Calculated properties

Sb at the [1-210](10-11) STGB in hcp Ru (tilt axis [1-210], boundary plane (10-11)), most stable solute configuration, Γ = 1/0.66 atoms/nm² by r²SCAN → d_min(Sb-Ru) at the Sb solute 2.61 Å, net Bader charge of the Sb solute 0.41 e, Voronoi cell volume of the Sb solute 14.0 Å^3
bare a-HfO2 slab, etch step SF6(g) → F (on 1 Hf) + SF5 (on 1 Hf and 1 O) (SF6 breaking its S-F bond), in-plane supercell area: 1.19 nm2 by rev-vdW-DF2//r2SCAN+rVV10 (remark: not checked against measurements; a lower path may exist; one patch of a glass that a learned potential made) → energy barrier from the adsorbed state 1.03 eV, ΔE_TS (relative to the separated reactants) 0.68 eV, energy barrier for the back reaction 2.37 eV, effective activation energy E_a,eff (largest uphill climb from any state to a later one) 1.03 eV
HfO2/SiO2 on (001) Si0.75Ge0.25 coherently strained to silicon, Si atom (bonded to 3 Si at 2.30 to 2.33 Å; 2.6 Å from the defect's centre; 4.6 Å into the Si0.75Ge0.25 from the Si0.75Ge0.25/SiO2 interface at the channel's upper face) at C on Si's site with added H (charge -1; 3.0 Å into the Si0.75Ge0.25 from the Si0.75Ge0.25/SiO2 interface at the channel's upper face) in a stack by HSE06 ΔSCF (remark: atoms' shifts narrowly missed their lab check; one small model of the interface; the alloy is an ordered stand-in; the frozen core made Si's shifts 12% too large in test molecules) → Si 2p BE shift vs. the same atom without the defect -1.63 eV
amorphous HfAl2O5, reaction Hf-O + HBr → Hf-Br + H-O of one molecule with one Hf-O bond, at one 2.11 Å bond picked as typical, with the attacked Hf bonded to 7 O, and the leaving O to 2 Al and 1 Hf at angles of 100° and 101° to the bond by PBE0-D3(BJ) on r2SCAN+rVV10 geometries (remark: a learned potential made the glass) → theoretical zone-centre energy gap of the cell prior to the molecule's arrival 6.57 eV
H-adsorbed GaN(10-10) (θ = 4.1 H/nm², initially adsorbate-free surface), removal of one surface atom as NH3(g), in-plane supercell area: 0.99 nm2 by r2SCAN+rVV10 (remark: not checked against measurements; an upper bound) → E_rem, lowest value among the sites found, any ligands sourced from the surface 4.12 eV
ZnGaInO4 in P2/m, vacancy–N defect pair (V_Zn–N_O), ordered-cation cell, O site, neighbours 2 Ga + 2 Zn, d_avg = 2.03 Å, M = 0 μB (q = -1), M = 1 μB (q = -2), metastable at q = -1 by HISS (remark: one charge is never the lowest (negative U); a lower electronic state was found; this method missed its lab check) → (-1/-2) defect level above the top of the valence band 1.04 eV, (-1/-2) defect level below the bottom of the conduction band 3.00 eV
zinc-blende GaSb in F-43m, Y on Ga's site, neutral, Y relaxed off the site, like an interstitial beside a vacancy by r2SCAN + T-matrix and Boltzmann transport (remark: this method missed its lab check) → defect concentration n_d that lowers κ_L by 10% at 300 K 1.4e+18 cm⁻³, defect concentration n_d that lowers κ_L by 50% at 300 K 2.5e+19 cm⁻³
α-cristobalite SiO2(101) slab with 4.9 single Si–OH groups per square nanometer of surface, reaction In-O-H* + GaMe3 → In-O-GaMe2* + CH4 (next cycle's ligand exchange; following O-H* + InMe3 → O-InMe2* + CH4 and then O-InMe2* + H2O → O-InMe(OH)* + CH4 and then O-InMe(OH)* + H2O → O-In(OH)2* + CH4; the grafted In is bonded to one O and one OH of the surface), computational cell spanning 1.63 nm^2 by rev-vdW-DF2//r2SCAN+rVV10 (remark: r2SCAN+rVV10 missed its lab check on barriers; a barrierless path may exist; a higher saddle may lie on the way; the saddle covers only a later part of the step; the starting surface has a lower form) → forward energy barrier from the beginning of the minimum-energy path 1.64 eV, ΔE_TS (vs. separated reactants) -0.23 eV